Computed values

crystal; symmetry; method; G-modulus [GPa]; Young's modulus [GPa]; Poisson ratio (ν); calculated density [g/cm3]; bulk modulus (K) [GPa]; universal anisotropy index A^U; measured
FeB-type manganese monoboride; No. 62; r2SCAN meta-GGA; 194; 471; 0.21; 6.56; 270; 0.21; density = 6.45 g/cm³ (FeB type, directly measured, not X-ray, direct density measurement)
ordered Mg1.5Zn3.5Al; No. 166; r2SCAN meta-GGA; 29.2; 77.4; 0.33; 4.94; 74.4; 0.40; -
Sc2Zr3Al3; No. 6; r2SCAN meta-GGA; 41.8; 109; 0.30; 4.50; 89.2; 1.9; -
BaPt2S3; No. 92; r2SCAN meta-GGA; 19.8; 54.4; 0.37; 7.60; 71.7; 2.4; -
TiPt9Al2; No. 123; r2SCAN meta-GGA; 101; 267; 0.32; 17.3; 251; 0.20; -
Ca2Rh3CuGe4; P-4m2; r2SCAN meta-GGA; 24.6; 69.0; 0.40; 6.92; 114; 0.91; -
Co3Al3Si; No. 166; r2SCAN meta-GGA; 103; 258; 0.25; 5.47; 172; 0.35; -
Y4Fe7Ge6; No. 229; r2SCAN meta-GGA; 65.4; 159; 0.22; 6.77; 94.0; 0.06; -